Calculated properties

- alpha-calcium difluoride, F-H pair (F_{i}–H_{i}), charge 0, atom: Ca with 9 F at 2.29 to 2.85 Å and 1 H at 2.43 Å, 2.4 Å from the defect: HSE06 ΔSCF on r2SCAN geometries (remark: such values missed their lab check, which had only other elements) Ca 2p binding energy shift with respect to the pristine bulk 0.24 eV